At the r²SCAN level, TiTa2V3C3 (P3m1) shows a formation energy from the elements of -0.62 eV per atom.